{"compound": "PdNi2P (001)", "space_group": "Cmcm", "system": "6.5 Å thick film", "method": "r²SCAN+rVV10", "surface energy γ [J m-2]": 2.34}
{"compound": "In5Al2P7", "space_group": "P1", "system": "Si replacing In (site 2 of 5), substituted fraction x = 1/10", "method": "PBEsol", "remark": "doubtful", "energy of substitution [eV]": 0.88}
{"compound": "Ti2IrGe2 (100)", "space_group": "P4/mnc", "system": "12.8 Å thick film", "method": "SOGGA", "calculated bandgap energy [eV]": 0.00}
{"compound": "Ni2CuZn5", "space_group": "I4/mmm", "system": "Pd substituting for Cu, 1 in 4", "method": "r²SCAN-L", "remark": "doubtful: it includes the strain energy of another functional's geometry", "energy of substitution [eV]": -0.67}
{"compound": "CuAu-ordered CuInS2", "space_group": "P-4m2", "system": "Ni replacing In, substituted fraction x = 1/8", "method": "BEEF-vdW", "remark": "doubtful: it includes the strain energy of another functional's geometry", "energy of substitution [eV]": 1.16}
{"compound": "Ta2W2S7Se", "space_group": "Cm", "system": "atomically thin sheet, 2L", "method": "rVV10", "cleavage energy [J m-2]": 0.49}
{"compound": "Sn2S3Te", "system": "neutral Sn vacancy (next to 5 S and 1 Te) in a sheet, 36-atom cell", "method": "HISS", "remark": "doubtful", "calculated largest energy gap near the Fermi level [eV]": 1.082}
{"compound": "BaZn2Al", "space_group": "R3m", "method": "r²SCAN", "density of states within about 0.4 eV of the Fermi energy [states/eV per atom]": 0.615}
{"compound": "MgScNi (110)", "space_group": "P4/mmm", "system": "9.0 Å thick film", "method": "r²SCAN", "density of states within about 0.2 eV of the Fermi energy [states/eV per atom]": 0.675}
{"compound": "Y5Zn", "space_group": "P4/mmm", "method": "PBEsol", "remark": "without LO-TO splitting", "highest Γ-point phonon frequency [cm^-1]": 148}
{"compound": "VCrIr6", "space_group": "P-6m2", "system": "neutral vanadium-on-Ir antisite defect (site 1 of 2), 24 atoms per supercell", "method": "PBEsol", "density of states within about 0.4 eV of the Fermi energy [states/eV per atom]": 0.717}
{"compound": "TiPo (11-20)", "space_group": "P63/mmc", "system": "7.4 Å thick film", "method": "HSE06", "work function Φ [eV]": 3.92}